compound	space group	system	theory	remark	result
freestanding WSe2 monolayer with adsorbed HBr	-	not dissociated, surface concentration 0.66E14 cm-2	rev-vdW-DF2//r²SCAN+rVV10	not checked against measurements	E_ads (negative for stable adsorption) -0.18 eV
OH-terminated amorphous InGaZnO4 (6.9 OH nm⁻²)	-	Ga atom (in Cl2Ga; bonded to 2 Cl, and to 2 O of the surface) of reacted GaCl3 (split into Cl2Ga (on O) and Cl (on Zn)), coverage = 0.86/nm2	PBEsol ΔSCF on r²SCAN+rVV10 geometries	its lab check passed, but had no case like this; one small patch, and a learned potential made the glass; the surface is metastable, as it has a lower form; its calibration, in a metal, may not carry over; other products may be lower	Ga 2p3/2 binding energy (referenced to the vacuum level of the adsorbate-free surface, calibrated to one measured line) 1123.12 eV
dimerized Si(100)-(2×1) slab with one Si–NH2 and one Si–H bond per dimer (all Si–NH2 on the same side of the row)	-	band of the Si-H stretch of SiH bonded to three Si (3 modes per cell) at the reacting site before the step N-H* + HfCl4 → N-HfCl3* + HCl, supercell cross-section 1.2 nm²	PBEsol	-	intensity-weighted centroid of the harmonic frequencies 2065 cm-1
second intermediate in the aqueous cleavage of the Si-Si bond of Si(OH)3-SiH3 (a cluster model of silicon) by water (helped by ethylenediamine)	-	3 further explicit waters, etchant at 1 mol/L, associative path; at this point: with the bond broken and a new group on the center	B3LYP-D4/C-PCM	-	Si(central)–Si(leaving) bond length 4.460 angstrom
H3O⁺-promoted Si–O hydrolysis of the PSG cluster model Si(OH)3-OPO(OH)2 in water	-	3 additional explicit H₂O, etchant at 1 mol L⁻¹, associative reaction path	ωB97M-V/C-PCM//B3LYP-D4	this method missed its lab check; in ωB97M-V/SMD it lies below a neighboring minimum, so is no barrier from that side; probably too high, as the hydronium must stay beside the bond	ΔG‡(TS1) vs. separated reactants (Si–O formation, 25 °C) 45.6 kJ/mol; G_rel of the 2nd TS (H transfer, 25 °C, reference: reactants at infinite separation) 56.5 kJ/mol; ΔG(separated reactants → Si-O cleavage TS3) at 25 °C 51.9 kJ/mol
methylated amorphous SiO2 with 2.8 × 10¹⁴ Si-CH3/cm² and 1.4 × 10¹⁴ OH/cm² (SiOCH model)	-	butyltrihydroxysilane adsorbed, simulation cell cross-section 1.45 nm²	r²SCAN+rVV10	one patch of a glass that a learned potential made; the slab may have a lower form	dipole moment change per cell upon adsorption (positive end outward = positive) -0.24 e Å; zero-point correction to the adsorption energy, ΔE_ZPE 0.09 eV; entropy of adsorption in the harmonic approximation at 250 °C and 1 bar -224 J/(mol K)
a-InGaZnO (In:Ga:Zn = 1:2:1)	-	Ga atom (bonded to 4 O; 2.99 Å from the defect) at an O vacancy holding one H (charge +1; as H on metal; the missing O was bonded to 2 In and 1 Ga; nearest metals In at 2.0 Å, In at 2.1 Å, Ga at 3.0 Å, In at 3.3 Å and Zn at 3.3 Å)	LAK on r²SCAN geometries	such values missed their lab check; a learned potential made the glass	⁷¹Ga quadrupole coupling constant (C_Q) 45.9 MHz
single Mn adatom on suspended graphene containing a divacancy with its 4 edge atoms alternately replaced by N and O	-	as adsorbed	r²SCAN+rVV10	-	Bader charge on the Mn atom 1.40 e; shortest Mn-N distance 1.98 angstrom; shortest Mn-O distance 2.08 angstrom
SiMe3(OMe) adsorbed on hydroxylated monoclinic HfO2(-111), with 2.3 terminal OH and 2.3 bridging OH per nm²	-	coverage 0.76 per nm², intact	RPA+rSE@PBEsol//r²SCAN+rVV10	not checked against measurements; at best metastable, as a reacted form is lower in r2SCAN+rVV10	E_ads (negative for stable adsorption) -1.38 eV
dissociative ionization of gaseous Ni(NH3) to Ni + NH3⁺ + 2 e⁻ by electron impact	-	-	CCSD(T)//ωB97X-D3(BJ)	not checked against measurements; a ground state's spin is unsure	thermochemical threshold at 0 K 10.93 eV
single missing O atom in a stack of amorphous HfO2 between two TiN(111) electrodes with 5.2 further O atoms per nm²	-	interface 2, 1.6 Å from the electrode's outermost plane, site bonded to 3 Hf and 3 Ti, 8.6×10¹³ /cm²	LAK	one site in one model; not checked against measurements	formation energy with EF at the electrode Fermi level, relative to O2 molecules 5.28 eV; energy change on transferring O from this site to an interstitial site within the gate metal (negative if favorable) 6.66 eV; ΔE(O at this site + existing V_N in electrode → O on the N site), negative if downhill 0.49 eV
β-Si3N4	-	P atom occupying a Si lattice site paired with H in an interstitial position, net spin moment: 0 μB for charge +2, 1 μB for charge +1, metastable defect configuration for charge +2	HISS	it has rearranged away from the named sites; one charge is never the lowest (negative U); the pair isn't bound at some charges	configuration coordinate displacement ΔQ for the +2/+1 transition 1.89 amu^½ Å; peak atomic displacement for the +2/+1 charge-state pair 1.17 angstrom
*SiI4 → *SiI3 + *I on the Ni/Si-terminated NiSi(111) facet	-	-	harmonic transition-state theory on RPBE//rev-vdW-DF2	the saddle is mainly another motion than the bond's breaking; the reactant is unbound in this method, so this means little	log10 of the rate constant of the forward reaction in s⁻¹ at 200 °C 11.8; log10 of the rate constant of the forward reaction in s⁻¹ at 300 °C 12.0; log10 of the rate constant of the forward reaction in s⁻¹ at 400 °C 12.1
monomeric trimethylaluminum on bare TaC(100)	-	not dissociated, surface concentration 0.78E14 cm-2	r²SCAN+rVV10	-	net Bader charge of the adsorbate 0.10 e; work function shift upon adsorption -0.06 eV
bare Cu2O(111) surface	-	ordered monolayer of the thiol C12H26S (R-SH → RS* + H*, R = dodecyl, H* on a surface anion)	optB88-vdW on rev-vdW-DF2 geometries	this kind of calculation missed its lab check; a non-stoichiometric surface may be more stable; at one density or more, the molecules pull a cation off the surface, and may etch it; at one density or more, includes a rearrangement of the surface	surface density that minimises the energy per molecule, of the two values 3.23 and 4.84 4.84 molecules/nm²
barium-doped ZrO2 in the polar Pca2_1 phase, Ba on 3.12% of cation sites with compensating V_O on 1.56% of O sites	-	(001)-oriented film at -3% epitaxial strain, biaxial, one Zr31BaO63 special quasirandom structure, uniform switching in which polar layers become spacers and vice versa	PBEsol	the same calculation in r2SCAN+rVV10 missed its lab check; real films switch at far lower fields	homogeneous-switching coercive field from the path's steepest slope, forward 10.7 MV/cm; intrinsic coercive field for backward switching, from the steepest slope of the energy path 7.7 MV/cm
gaseous [BH2F]2	-	-	PBE0-D3(BJ)	-	minimum B-H distance from the central atom to a ligand 1.192 angstrom; maximum B-H distance between the central atom and its ligands 1.336 angstrom; r(B-F) between the central atom and the ligand 1.337 angstrom; IAO partial charge of the central B atom 0.20 e; atoms-in-molecules (AIM) charge of the central B atom 2.05 e; d(M···M), M = central atom 1.788 angstrom
V_O with added H near the a-Al2O3/a-SiO2 interface	-	a-Al2O3 side of interface 1, d = 1.2 Å	HSE06	one site in one model; a nearby site is lower; a lower state of another sort isn't counted; includes a wider rearrangement of the stack; a lower structure may be missing; the passivant doesn't stay bonded at the defect; not checked against measurements	binding energy versus interstitial H 2.1 Å into amorphous Al2O3, positive if bound, p-type limit with EF at the a-Al2O3 VBM -0.17 eV
bare Cu(111)	-	reaction [C8H20NSi]* + Hf(NMe2)4 → NMe2* + [C8H20NSi]Hf(NMe2)3* (Hf(NMe2)4 = tetrakis(dimethylamido)hafnium) at a full inhibitor layer of butyl(dimethylamino)dimethylsilane (bound by SiMe2(nBu)(NMe2) → SiC8H20N* + ½ H2; 1.3 per nm²), 1.48 nm² cell, gas at 10 Pa	transition-state theory on r²SCAN+rVV10	not checked against measurements; from a constrained structure, not a true saddle; the product can fall back, so it assumes a further step that takes 1 s; with estimated vibrations	log10 of the net rate per site in s⁻¹ at 150 °C, ignoring competing reactions -22.3; log10 of the net rate per site in s⁻¹ at 250 °C, ignoring competing reactions -21.5; log10 of the net rate per site in s⁻¹ at 350 °C, ignoring competing reactions -21.0
Pt/1H-WSe2 monolayer with one upper-face Se monovacancy (one Pt atom, no substrate)	-	at the first-order saddle point of the penetration path	r²SCAN+rVV10	-	signed height from the midplane of the layer, positive above 0.29 angstrom; Bader charge on the Pt atom -0.51 e; Hirshfeld spin population of Pt, N↑ − N↓ 0.00 μ_B; total magnetic moment 0 μ_B; shortest Pt-W distance 2.35 angstrom; shortest Pt-Se distance 2.42 angstrom
reaction Ru(dmbd)* → Ru* + dmbd* on Ru/Si-terminated CsCl-type RuSi(110)	-	dmbd: 2,3-dimethylbutadiene	optB88-vdW//rev-vdW-DF2	this method puts whole depositions too far uphill	reaction energy relative to isolated adsorbed species, without coadsorbate interactions 1.18 eV
amorphous indium gallium zinc oxide with In:Ga:Zn = 2:2:1	-	-	r2SCAN	a learned potential made the glass; not checked against measurements	average electron effective mass 0.238 m₀
gaseous CFClI2	-	name: chlorofluorodiiodomethane	ωB97M-V//ωB97X-D3(BJ)	not checked against measurements	adiabatic IP (cation undergoes rearrangement) 9.36 eV; vertical electron affinity (VEA) 0.80 eV; adiabatic electron affinity EA_ad 1.70 eV; vertical detachment energy (VDE) of the anion 2.71 eV
m-ZrO2	-	Ta atom occupying a Zr lattice site paired with H in an interstitial position, charge 0, C1 symmetry, local vibrational mode: the 3rd highest of 3	r2SCAN	-	harmonic frequency ω 1014 cm-1; vibrational frequency in the harmonic approximation with one nearby O labelled as ¹⁸O rather than ¹⁶O 1011 cm-1
C	Fd-3m, #227	substitutional S dopant, global-minimum configuration found for each charge state	HSE06	-	trap level Et − Ev (+/0) 3.73 eV; dε(+1/0)/dP, referenced to the VBM 2 meV/GPa; pressure coefficient of EC − ε(+1/0) 4 meV/GPa
gaseous SiCl(NCO)	-	name: chloro(isocyanato)silicon	r²SCAN-D4//ωB97X-D3(BJ)	not checked against measurements	VIE 9.52 eV; adiabatic IP 9.07 eV; vertical electron affinity (VEA) 1.10 eV; adiabatic electron affinity EA_ad 1.36 eV; vertical detachment energy (VDE) of the anion 1.59 eV
SiH3N(CH3)2* dissociation to N(CH3)2* + SiH3* on NbSi2(10-12)-Si	-	-	harmonic transition-state theory on rev-vdW-DF2	this method missed its lab check on barriers; the saddle has no imaginary mode on a rigid slab; it probably has a faster way to split	log10 of the rate constant of the forward reaction in s⁻¹ at 200 °C 10.2; log10 of the rate constant of the forward reaction in s⁻¹ at 300 °C 10.7; log10 of the rate constant of the forward reaction in s⁻¹ at 400 °C 11.0; log10 of the reverse rate coefficient in s⁻¹ per surface site at 300 °C, for unit coverages of the reacting species 7.9; base-10 logarithm of the reactive sticking coefficient at 300 °C 0.0
added magnesium atom in densified amorphous SiO2	-	EF = (E_VBM + E_CBM)/2	DD-PBE0 on r²SCAN geometries	not checked against measurements; the glass is a bond-switching model	minimum-energy charge state q 2 e
surface reaction CH3NC(CH2)NCH2(a) → CH3NCCH2(a) + CH2N(a) on Si-terminated MnP-structured RhSi(011) (axes b < a < c)	-	-	rev-vdW-DF2	-	N-C separation at the saddle point for the dissociating bond 1.94 angstrom; absolute value of the transition-state imaginary frequency, frozen slab 300 cm-1; net Bader charge on the adsorbate in the activated complex -1.24 e; zero-point vibrational energy correction to the forward reaction barrier -0.10 eV
gas-phase reaction Mo(tBu)F5 → MoF5 + tBu	-	-	a collision-limit estimate on PBE0-D3(BJ)	not checked against measurements; at the collision or kT/h limit	log10(k∞,max/s⁻¹) at 400 °C 13.1
amorphous In-Zn-O with In:Zn = 1:1	-	Zn atom (bonded to 5 O; 3.73 Å from the defect) at an O vacancy (charge +2; the missing O was bonded to 3 In and 1 Zn; nearest metals Zn at 2.1 Å, In at 2.4 Å, In at 2.6 Å, In at 2.7 Å and Zn at 2.8 Å)	r2SCAN	not checked against measurements; a learned potential made the glass; without the cell's charged background, about 0.2 eV higher per unit of positive charge; with the core hole its sign may differ	Zn 1s binding energy shift without final-state effects, relative to the Zn average in the defect-free film 0.25 eV; initial-state ΔBE(Zn 1s) vs. the same atom without the defect 0.22 eV
bare Mo(110)	-	ordered monolayer of the phosphonic acid C10H6F17O3P (R-PO(OH)2 → RPO3H* + ½ H2, R = 1H,1H,2H,2H-perfluorodecyl), 2.38 molecules per nm², 1 per cell	r²SCAN+rVV10 on rev-vdW-DF2 geometries	this kind of calculation missed its lab check; such changes were mostly too negative	WF shift vs. uncoated substrate -0.84 eV